Calculated properties

Q: What does PBEsol give for Nb$_{2}$Be$_{17}$ in R$\bar{3}$m (r2SCAN structure)?
A: The average carrier speed at the Fermi level is 5.74 ×10⁵ m/s.

Q: What does r2SCAN with spin–orbit coupling give for Ta$_{6}$Ga$_{5}$ in P6$_{3}$/mmc (r2SCAN structure)?
A: The average carrier speed at the Fermi level is 3.21 ×10⁵ m/s.

Q: What does PBEsol give for ZrCuGeAs in P4/nmm (r2SCAN structure)?
A: The average carrier speed at the Fermi level is 6.72 ×10⁵ m/s.

Task: estimate the HSE06 result for Au$_{2}$Ga in Cmc2$_{1}$ (r2SCAN structure, axes a < c < b).
Answer: average carrier speed at the Fermi level 9.91 ×10⁵ m/s

Q: What does r2SCAN with spin–orbit coupling give for Ca$_{2}$Ag$_{7}$ in Cmcm (r2SCAN structure, axes b < a < c)?
A: The average carrier speed at the Fermi level is 7.37 ×10⁵ m/s.

Task: estimate the PBEsol result for TaNiTe2 in Pmna (r2SCAN structure, axes c < b < a) (remark: without dispersion, so weakly bound layers or chains may lie too far apart).
Answer: average carrier speed at the Fermi level 2.89 ×10⁵ m/s

Task: estimate the r2SCAN with spin–orbit coupling result for Zr2InC MAX phase in P63/mmc (r2SCAN structure).
Answer: average carrier speed at the Fermi level 6.48 ×10⁵ m/s

Q: What does r2SCAN give for Hf$_{3}$Cu$_{4}$Si$_{4}$ in Immm (r2SCAN structure, axes a < b < c)?
A: The average carrier speed at the Fermi level is 4.83 ×10⁵ m/s.

Q: What does LAK give for La$_{2}$TeI$_{2}$ in R$\bar{3}$m (r2SCAN structure) (remark: without dispersion, so weakly bound layers or chains may lie too far apart)?
A: The average carrier speed at the Fermi level is 4.79 ×10⁵ m/s.

Task: estimate the PBEsol result for Rh3In2S2 in R-3m (r2SCAN structure).
Answer: average carrier speed at the Fermi level 3.55 ×10⁵ m/s

Q: What does LAK give for PtSn$_{4}$ in Ccce (r2SCAN structure, axes c < a < b)?
A: The average carrier speed at the Fermi level is 7.01 ×10⁵ m/s.

Task: estimate the r2SCAN with spin–orbit coupling result for CaRu$_{2}$As$_{2}$ in I4/mmm (r2SCAN structure).
Answer: average carrier speed at the Fermi level 6.18 ×10⁵ m/s

Task: estimate the LAK result for Ba$_{5}$Pb$_{3}$ in I4/mcm (r2SCAN structure) (remark: the structure isn't fully relaxed).
Answer: average carrier speed at the Fermi level 3.00 ×10⁵ m/s

Task: estimate the LAK result for Ta$_{2}$Se$_{8}$I in I422 (r2SCAN structure) (remark: without dispersion, so weakly bound layers or chains may lie too far apart).
Answer: average carrier speed at the Fermi level 5.61 ×10⁵ m/s

Task: estimate the r2SCAN result for 1T'-tantalum(IV) telluride in C2/m (r2SCAN structure, axes b < c < a) (remark: without dispersion, so weakly bound layers or chains may lie too far apart).
Answer: average carrier speed at the Fermi level 3.96 ×10⁵ m/s

Task: estimate the r2SCAN with spin–orbit coupling result for La$_{3}$V$_{2}$N$_{6}$ in I4/mmm (r2SCAN structure).
Answer: average carrier speed at the Fermi level 4.32 ×10⁵ m/s

Task: estimate the HSE06 result for Nb$_{5}$Pt$_{3}$O in P6$_{3}$/mcm (r2SCAN structure).
Answer: average carrier speed at the Fermi level 3.79 ×10⁵ m/s

Task: estimate the HSE06 result for MgNi$_{3}$B$_{2}$ in P6$_{4}$22 (r2SCAN structure).
Answer: average carrier speed at the Fermi level 4.07 ×10⁵ m/s

Q: What does r2SCAN with spin–orbit coupling give for PtPb$_{2}$ in I4/mcm (r2SCAN structure)?
A: The average carrier speed at the Fermi level is 6.38 ×10⁵ m/s.

Q: What does LAK give for LaFe4P12 in Im-3 (r2SCAN structure)?
A: The average carrier speed at the Fermi level is 2.04 ×10⁵ m/s.

Q: What does HSE06 give for B2 LiHg (r2SCAN structure)?
A: The average carrier speed at the Fermi level is 14.2 ×10⁵ m/s.

Q: What does PBEsol give for BaNb$_{7}$O$_{9}$ in P4/mmm (r2SCAN structure)?
A: The average carrier speed at the Fermi level is 4.51 ×10⁵ m/s.

Task: estimate the PBEsol result for LaIrIn5 in P4/mmm (r2SCAN structure).
Answer: average carrier speed at the Fermi level 7.78 ×10⁵ m/s

Task: estimate the PBEsol result for Sr$_{2}$Pd$_{2}$Al in Fdd2 (r2SCAN structure, axes c < a < b).
Answer: average carrier speed at the Fermi level 3.67 ×10⁵ m/s

Q: What does r2SCAN with spin–orbit coupling give for Ca$_{3}$Ag$_{2}$Al$_{7}$ in R$\bar{3}$m (r2SCAN structure)?
A: The average carrier speed at the Fermi level is 7.29 ×10⁵ m/s.

Q: What does PBEsol give for LaRhSi$_{3}$ in I4mm (r2SCAN structure)?
A: The average carrier speed at the Fermi level is 5.81 ×10⁵ m/s.

Q: What does r2SCAN with spin–orbit coupling give for LuNi in Pnma (r2SCAN structure, axes b < c < a)?
A: The average carrier speed at the Fermi level is 4.51 ×10⁵ m/s.

Task: estimate the LAK result for HfPtGa in P$\bar{6}$2c (r2SCAN structure).
Answer: average carrier speed at the Fermi level 2.75 ×10⁵ m/s

Task: estimate the r2SCAN with spin–orbit coupling result for rock-salt yttrium monotelluride in Fm$\bar{3}$m (r2SCAN structure) (remark: without dispersion, so weakly bound layers or chains may lie too far apart; the lattice has imaginary phonons at 295 K in one or more functionals).
Answer: average carrier speed at the Fermi level 8.34 ×10⁵ m/s

Q: What does r2SCAN give for BaCu$_{2}$Sb$_{2}$ in P4/nmm (r2SCAN structure)?
A: The average carrier speed at the Fermi level is 8.28 ×10⁵ m/s.

Task: estimate the LAK result for ZrAs in Fm-3m (r2SCAN structure) (remark: the lattice has imaginary phonons at 295 K in one or more functionals).
Answer: average carrier speed at the Fermi level 8.01 ×10⁵ m/s

Task: estimate the r2SCAN result for ScNiSn in P$\bar{6}$2m (r2SCAN structure).
Answer: average carrier speed at the Fermi level 5.03 ×10⁵ m/s